Computed values

LuRb2SbTe4 (No. 10) by GGA-PBEsol → modulus of rigidity (Hill average) 17.27 GPa, E_VRH 43.42 GPa, Poisson's ratio (Voigt–Reuss–Hill average) 0.257, polycrystalline longitudinal sound velocity 3.046 km s⁻¹, transverse wave speed cT in a polycrystalline solid 1.741 km s⁻¹
Sn4AuCu3Sb4 (No. 215) by HSE → modulus of rigidity (Hill average) 15.23 GPa, E_VRH 42.51 GPa, excess enthalpy over a mechanical mixture of F-43m AuSnSb and F-43m CuSnSb 9.161 meV/atom, Poisson's ratio (Voigt–Reuss–Hill average) 0.396
LiRbTe (No. 129) by GGA-PBEsol → modulus of rigidity (Hill average) 11.36 GPa, E_VRH 28.57 GPa, elastic constant C11 38.70 GPa, elastic constant C12 8.94 GPa, elastic constant C13 13.14 GPa
Au4V3Nb5 (No. 1) by SevenNet-l3i5 (machine-learned potential) (remark: doubtful: it relaxed to a cell whose proportions differ from the given one's by over 8%) → modulus of rigidity (Hill average) 35.62 GPa, E_VRH 99.77 GPa, maximum phonon frequency at Γ (simulation cell) 236.2 cm^-1, excess enthalpy over a mechanical mixture of C2/m V2Au and C2/m Nb2Au -35.71 meV/atom, Poisson's ratio (Voigt–Reuss–Hill average) 0.400, polycrystalline longitudinal sound velocity 4.330 km s⁻¹
Pd3Zr3Ti2HfMg3 (No. 35) by PET-OMat-S (machine-learned potential) → modulus of rigidity (Hill average) 31.70 GPa, E_VRH 83.60 GPa, maximum phonon frequency at Γ (simulation cell) 242.3 cm^-1, excess enthalpy over a mechanical mixture of P4mm MgHfZrPd and P4mm MgTiZrPd 5.852 meV/atom, Poisson's ratio (Voigt–Reuss–Hill average) 0.319, polycrystalline longitudinal sound velocity 4.214 km s⁻¹
Al2Cu2PtAg3 (No. 69) by EAM (force field) (remark: doubtful: it relaxed to a cell whose proportions differ from the given one's by over 8%) → modulus of rigidity (Hill average) 45.59 GPa, E_VRH 122.2 GPa, maximum phonon frequency at Γ (simulation cell) 303.6 cm^-1, excess enthalpy over a mechanical mixture of P4/mmm Pt2CuAl and P4/mmm Ag2CuAl 85.89 meV/atom, Poisson's ratio (Voigt–Reuss–Hill average) 0.340, polycrystalline longitudinal sound velocity 4.444 km s⁻¹
Al6P3AsSb2 (P3m1) by PET-MAD-S 1.6 (machine-learned potential) → modulus of rigidity (Hill average) 37.25 GPa, E_VRH 94.43 GPa, elastic constant C11 117.4 GPa, elastic constant C12 45.84 GPa, elastic constant C13 34.17 GPa, elastic constant C33 146.8 GPa
Sc2TiAl (Fm-3m) by PET-OMat-S (machine-learned potential) → modulus of rigidity (Hill average) 26.70 GPa, E_VRH 71.23 GPa, elastic constant C11 81.49 GPa, elastic constant C12 66.52 GPa, elastic constant C44 57.88 GPa, Poisson's ratio (Voigt–Reuss–Hill average) 0.334
LaYAgAl (P4mm) by PET-MAD-S 1.6 (machine-learned potential) → modulus of rigidity (Hill average) 23.89 GPa, E_VRH 62.49 GPa, elastic constant C11 67.46 GPa, elastic constant C12 40.93 GPa, elastic constant C13 47.60 GPa, elastic constant C33 88.36 GPa
CsK2I2Br (No. 71) by PET-OMat-S (machine-learned potential) → modulus of rigidity (Hill average) 5.40 GPa, E_VRH 13.76 GPa, Poisson's ratio (Voigt–Reuss–Hill average) 0.275, polycrystalline longitudinal sound velocity 2.348 km s⁻¹, transverse wave speed cT in a polycrystalline solid 1.308 km s⁻¹, θD^el 119.5 K
CuRhIr2 (No. 99) by PET-OMat-S (machine-learned potential) → modulus of rigidity (Hill average) 132.2 GPa, E_VRH 335.6 GPa, elastic constant C11 462.3 GPa, elastic constant C12 134.6 GPa, elastic constant C13 178.1 GPa, elastic constant C33 305.0 GPa
MgZnSe2 (P3m1) by PET-MAD-S 1.6 (machine-learned potential) → modulus of rigidity (Hill average) 21.61 GPa, E_VRH 57.04 GPa, elastic constant C11 83.22 GPa, elastic constant C12 38.80 GPa, elastic constant C13 33.35 GPa, elastic constant C33 96.96 GPa
NbSc2KO6 (No. 146) by GGA-PBEsol → modulus of rigidity (Hill average) 59.21 GPa, E_VRH 154.8 GPa, elastic constant C11 240.8 GPa, elastic constant C12 112.2 GPa, elastic constant C13 75.16 GPa
Mn4BC (No. 97) by SevenNet-l3i5 (machine-learned potential) → modulus of rigidity (Hill average) 93.68 GPa, E_VRH 245.7 GPa, elastic constant C11 418.4 GPa, elastic constant C12 222.2 GPa, elastic constant C13 131.1 GPa, elastic constant C33 254.0 GPa
ordered Al0.5In0.5O (No. 107) by MACE-MPA-0 (machine-learned potential) → modulus of rigidity (Hill average) 41.84 GPa, E_VRH 110.1 GPa, elastic constant C11 147.8 GPa, elastic constant C12 122.1 GPa, elastic constant C13 50.04 GPa, elastic constant C33 162.8 GPa
K5AuO2Se (P4/mmm) by MACE-MPA-0+D3(BJ) (machine-learned potential) → modulus of rigidity (Hill average) 12.08 GPa, E_VRH 31.49 GPa, elastic constant C11 46.71 GPa, elastic constant C12 7.58 GPa, elastic constant C13 16.15 GPa, elastic constant C33 77.70 GPa
NbCa3N3 (No. 63) by PET-OMat-S (machine-learned potential) → modulus of rigidity (Hill average) 43.40 GPa, E_VRH 109.8 GPa, Poisson's ratio (Voigt–Reuss–Hill average) 0.264, polycrystalline longitudinal sound velocity 6.224 km s⁻¹, transverse wave speed cT in a polycrystalline solid 3.523 km s⁻¹, θD^el 450.9 K
CdZn3Be2Se3STe2 (No. 1) by PET-MAD-S 1.6+D3(BJ) (machine-learned potential) → modulus of rigidity (Hill average) 31.21 GPa, E_VRH 80.00 GPa, maximum phonon frequency at Γ (simulation cell) 508.1 cm^-1, excess enthalpy over a mechanical mixture of P1 Be2Zn3CdSe4Te2 and P1 Be2Zn3CdS4Te2 2.199 meV/atom, Poisson's ratio (Voigt–Reuss–Hill average) 0.281, polycrystalline longitudinal sound velocity 4.421 km s⁻¹
BiSb3SeTe5 (No. 8) by SevenNet-0+D3(BJ) (machine-learned potential) → modulus of rigidity (Hill average) 11.66 GPa, E_VRH 31.92 GPa, maximum phonon frequency at Γ (simulation cell) 168.4 cm^-1, excess enthalpy over a mechanical mixture of C2/m Sb4SeTe5 and C2/m Bi4SeTe5 2.024 meV/atom, Poisson's ratio (Voigt–Reuss–Hill average) 0.369
Al5InAs3Sb3 (No. 156) by PET-OMAD-S (machine-learned potential) → modulus of rigidity (Hill average) 29.10 GPa, E_VRH 74.16 GPa, elastic constant C11 98.47 GPa, elastic constant C12 34.66 GPa, elastic constant C13 29.69 GPa, elastic constant C33 107.7 GPa
Cs2CdZnF6 (Fm-3m) by PET-MAD-S 1.6 (machine-learned potential) → modulus of rigidity (Hill average) 30.75 GPa, E_VRH 80.33 GPa, elastic constant C11 105.9 GPa, elastic constant C12 50.57 GPa, elastic constant C44 33.00 GPa, maximum phonon frequency at Γ (simulation cell) 454.6 cm^-1
In2YNaCl6 (No. 146) by PET-MAD-S 1.6 (machine-learned potential) → modulus of rigidity (Hill average) 7.48 GPa, E_VRH 19.60 GPa, elastic constant C11 29.40 GPa, elastic constant C12 17.50 GPa, elastic constant C13 11.29 GPa, elastic constant C33 20.92 GPa
In2Mg3O6 (No. 160) by PET-MAD-S 1.6 (machine-learned potential) → modulus of rigidity (Hill average) 50.70 GPa, E_VRH 135.0 GPa, elastic constant C11 217.7 GPa, elastic constant C12 137.4 GPa, elastic constant C13 76.96 GPa, elastic constant C33 198.6 GPa
InCu4Lu (No. 216) by PET-OMat-S (machine-learned potential) → modulus of rigidity (Hill average) 54.25 GPa, E_VRH 137.6 GPa, elastic constant C11 154.7 GPa, elastic constant C12 70.86 GPa, elastic constant C44 64.48 GPa, Poisson's ratio (Voigt–Reuss–Hill average) 0.268
InTlCaBrCl3 (No. 8) by PET-OMAD-S (machine-learned potential) → modulus of rigidity (Hill average) 6.66 GPa, E_VRH 16.75 GPa, maximum phonon frequency at Γ (simulation cell) 239.8 cm^-1, excess enthalpy over a mechanical mixture of Cm CaTlInBr4 and Cm CaTlInCl4 5.976 meV/atom, Poisson's ratio (Voigt–Reuss–Hill average) 0.257, polycrystalline longitudinal sound velocity 2.198 km s⁻¹
NiRuCa2Ge2 (No. 115) by PET-OMat-S (machine-learned potential) → modulus of rigidity (Hill average) 38.79 GPa, E_VRH 96.14 GPa, elastic constant C11 122.7 GPa, elastic constant C12 44.05 GPa, elastic constant C13 42.61 GPa, elastic constant C33 70.26 GPa
Ba4SeS3I4 (No. 5) by GGA-PBEsol → modulus of rigidity (Hill average) 9.83 GPa, E_VRH 25.75 GPa, maximum phonon frequency at Γ (simulation cell) 487.1 cm^-1, excess enthalpy over a mechanical mixture of C2/m BaSI and C2/m BaSeI 4.718 meV/atom, Poisson's ratio (Voigt–Reuss–Hill average) 0.309, polycrystalline longitudinal sound velocity 2.726 km s⁻¹
InGa3Sb4 (Amm2) by PET-OMAD-S+D3(BJ) (machine-learned potential) → modulus of rigidity (Hill average) 24.30 GPa, E_VRH 62.61 GPa, Poisson's ratio (Voigt–Reuss–Hill average) 0.288, HV (empirical estimate) 3.670 GPa, polycrystalline longitudinal sound velocity 3.747 km s⁻¹, transverse wave speed cT in a polycrystalline solid 2.044 km s⁻¹
Co3Fe6SiGe2 (No. 12) by PET-OMat-S (machine-learned potential) → modulus of rigidity (Hill average) 47.26 GPa, E_VRH 129.1 GPa, maximum phonon frequency at Γ (simulation cell) 329.6 cm^-1, excess enthalpy over a mechanical mixture of P4/mmm Fe2CoGe and P4/mmm Fe2CoSi 3.100 meV/atom, Poisson's ratio (Voigt–Reuss–Hill average) 0.366, polycrystalline longitudinal sound velocity 5.229 km s⁻¹
Al2SbBi (P-4m2) by r²SCAN → modulus of rigidity (Hill average) 29.37 GPa, E_VRH 73.76 GPa, elastic constant C11 95.00 GPa, elastic constant C12 19.38 GPa, elastic constant C13 36.59 GPa
AlIn2Zr (No. 139) by PET-OMat-S (machine-learned potential) → modulus of rigidity (Hill average) 58.44 GPa, E_VRH 142.2 GPa, elastic constant C11 149.7 GPa, elastic constant C12 71.21 GPa, elastic constant C13 37.06 GPa, elastic constant C33 163.1 GPa
CdZn3Be2S4Te2 (No. 1) by PET-MAD-S 1.6+D3(BJ) (machine-learned potential) → modulus of rigidity (Hill average) 33.46 GPa, E_VRH 86.13 GPa, maximum phonon frequency at Γ (simulation cell) 568.0 cm^-1, Poisson's ratio (Voigt–Reuss–Hill average) 0.287, polycrystalline longitudinal sound velocity 4.871 km s⁻¹, transverse wave speed cT in a polycrystalline solid 2.661 km s⁻¹